Calculated properties

Compound; Symmetry; Theory; Hole effective mass mh* harmonically averaged over directions [m_0]
Sr3SbBr3; Pm-3m; r2SCAN+SOC; 0.349